Simulation summary

crystal, space group, system, method, remark, result
hexagonal BiPtLa, P63mc, "neutral platinum vacancy defect, 54-atom simulation cell", HSE03, doubtful, density of states within about 0.4 eV of the Fermi level 0.296 states/eV per atom
hexagonal Ga2Ir, P-62m, "tin incorporated on the gallium sublattice (12-fold site), 1 out of 18", GGA-PBEsol, -, density of states within about 0.4 eV of the Fermi level 0.315 states/eV per atom
Ba4InO, I41/a, -, mBEEF, -, density of states within about 0.4 eV of the Fermi level 0.882 states/eV per atom
cubic YB6, Pm-3m, "gadolinium incorporated on the yttrium sublattice, 1 out of 8", HISS, -, density of states within about 0.4 eV of the Fermi level 0.105 states/eV per atom; spin polarisation near the Fermi level -0.43 %; net spin moment of the cell 7.047 μB; largest spin moment on one atom 7.051 μB
tetragonal Al4IrCaSi2, P4/mmm, "strontium incorporated on the calcium sublattice, 1 out of 4", r²SCAN, -, density of states within about 0.4 eV of the Fermi level 0.206 states/eV per atom
hexagonal PtTe, P63/mmc, -, LDA (VWN), -, density of states within about 0.4 eV of the Fermi level 0.558 states/eV per atom
tetragonal Zn2AuMg3, P4/mmm, "cadmium incorporated on the zinc sublattice, 1 out of 8", r²SCAN, -, density of states within about 0.4 eV of the Fermi level 0.272 states/eV per atom
tetragonal CrMnYSi2, I-4m2, "neutral interstitial carbon, 25-atom simulation cell", HISS, -, density of states within about 0.4 eV of the Fermi level 0.255 states/eV per atom; spin polarisation near the Fermi level 5.46 %; net spin moment of the cell 2.491 μB; largest spin moment on one atom 4.051 μB